Calculated properties

Ru thermal ALD on Ru(0001) with RuO4 as the precursor and CO as the co-reactant, doses: 10 Pa for 2 s then 100 Pa for 10 s, with 5 s purges | a mean-field microkinetic model on RPBE//rev-vdW-DF2 (worse than guessing on published processes) (remark: this model missed its lab check) | onset temperature of the ALD window in a scan from 50 to 400 °C 50 °C | highest temperature of the ALD window, scanned from 50 to 400 °C 400 °C
thermal ALD recipe for Rh on Rh(111) (pulse order: Rh(EtCp)(chd), HI, H2), doses: 10 Pa for 2 s then 100 Pa for 10 s then 100 Pa for 10 s, with 5 s purges, chd: 1,3-cyclohexadiene | a mean-field microkinetic model on rev-vdW-DF2 (worse than guessing on published processes) (remark: this model missed its lab check; the model has no sink for the precursor's carbon, so any that stays limits growth; the precursor may go on decomposing, so the real window may end far lower; the film may be impure; by-products leave only because the model's crowding weakens their binding) | onset temperature of the ALD window in a scan from 50 to 400 °C 300 °C
thermal Ir ALD on Ir(111) with (EtCp)Ir(COD) as the precursor and O2 as the co-reactant, doses: 10 Pa for 2 s then 100 Pa for 10 s, with 5 s purges, cod: 1,5-cyclooctadiene | a mean-field microkinetic model on rev-vdW-DF2 (worse than guessing on published processes) (remark: this model missed its lab check; the model has no sink for the precursor's carbon, so any that stays limits growth; rests on which adsorbates are assumed to crowd each other; the precursor may go on decomposing, so the real window may end far lower; the film may be impure) | onset temperature of the ALD window in a scan from 50 to 400 °C 300 °C